Computed values

The (0001) facet of Ba-Pd-Pt compound BaPdPt2 [R-3m] was studied in DFT-PBEsol, where its WF equals 2.27 eV.
Within DFT-r2SCAN, indium tantalum tungsten selenide (InTa2WSe6) [P-6] is found to have an atomic volume of 25.3 Å³ per atom.
Within r²SCAN+rVV10, barium aluminum telluride (BaAl2Te4) [P2/m] is found to have a calculated density of 4.72 g/cm³, an energy relative to the most stable decomposition products of 8 meV per atom and an E_coh of 3.87 eV/atom.
potassium copper sulfide (KCuS) [Pnma] was studied in r²SCAN+rVV10, where its total magnetic moment per atom equals 0.00 Bohr magnetons per atom.
the V-Mn-Al compound V8MnAl [P4/m] was studied in DFT-r2SCAN, where its shear modulus μ equals 55 GPa and its modulus of elasticity in tension equals 145 GPa.
Within r²SCAN+rVV10, Y6SiTe7 [P-1] is found to have an atomic volume of 32.4 Å³ per atom.
Within DFT-r2SCAN, Zn2P2O7 [C2/c] is found to have an enthalpy of formation of -2.18 eV/atom. Measurements on it find a formation enthalpy of -2.365 eV/atom (single crystal, 298.15 K).
The (101) surface of Yb2TaN3 [C2/c] was studied in DFT-r2SCAN, where its WF equals 3.10 eV.
Within DFT-r2SCAN, the Ti-V-Tc compound TiV2Tc2 [I4/mmm] is found to have a calculated band-gap energy of 0.00 eV.
the Na-Li compound Na14Li [I4/m] was studied in DFT-r2SCAN, where its shear modulus μ equals 3 GPa and its modulus of elasticity in tension equals 8 GPa.
beryllium zinc hydride (Be2ZnH6) [Ibam] was studied in derived from HSE06, and from the study of self-trapping (r²SCAN, with the carrier's self-interaction removed), with any spin-orbit correction, where its calculated Eg (incl. any SOC shift) − STH level depth equals 2.53 eV.
Within DFT-r2SCAN, Ba2SrLaRu2Nb2O12 [P42/nnm] is found to have a total magnetic moment per atom of 0.05 Bohr magnetons per atom.
Within DFT-HSE06, lanthanum nickel aluminum oxide (La3NiAlO7) [P63] is found to have a calculated direct gap Eg^dir of 4.58 eV.
Within DFT-r2SCAN, lead oxide (PbO2) [P2/m] is found to have a calculated band-gap energy of 0.00 eV. Experimentally, PbO2 (β, P42/mnm) has an optical gap of 1.7 eV.
Within DFT-r2SCAN, Zr2CoGa8 [P4/mmm] is found to have a total magnetic moment per atom of 0.00 Bohr magnetons per atom.
Cu2ZnGeTe2S2 [P1] was studied in HSE06 with spin-orbit coupling, where its calculated band-gap energy equals 1.08 eV.
Ba2WRe2O12 [P-1] was studied in DFT-r2SCAN, where its calculated density equals 5.50 g/cm³, its energy relative to the most stable decomposition products equals 26 meV per atom and its E_coh equals 6.02 eV/atom.
Within DFT-r2SCAN, O as a dilute alloying solute in titanium carbide (Ti2C) [P-3m1] is found to have an enthalpy of solution of O substituting for C of -6.10 eV, a ΔH_sol(O on C site) at saturation of 0.10 eV and a ΔV per O-for-C substitution of -3.3 Å3.
Within DFT-r2SCAN, platinum antimonide (Pt2Sb3) [R-3] is found to have an atomic volume of 22.9 Å³ per atom.
The (101) surface of Nd3NS3 [Pnma] was studied in DFT-r2SCAN, where its surface energy per unit area equals 0.62 J m⁻².
potassium cobalt aluminum arsenide (KCo7AlAs24) [R3] was studied in DFT-r2SCAN, where its atomic volume equals 17.5 Å³ per atom.
type-I clathrate Ba4Pt3Si20 was studied in DFT-r2SCAN, where its calculated density equals 5.05 g/cm³, its energy relative to the most stable decomposition products equals 5 meV per atom, its E_coh equals 4.81 eV/atom and its density of states at the Fermi level equals 0.44 per eV per atom.
BaNiGeO [P4/nmm] was studied in r²SCAN+rVV10, where its calculated density equals 6.73 g/cm³, its energy relative to the most stable decomposition products equals 60 meV per atom, its E_coh equals 5.01 eV/atom and its density of states at the Fermi level equals 0.35 per eV per atom.
The (100) surface of LuNi4In [F-43m] was studied in DFT-r2SCAN (remark: on (100), next to Lu and Ni), where its adsorption energy ΔE_ads of NH3 dissociated into neighboring fragments, calculated with r2SCAN equals -1.64 eV.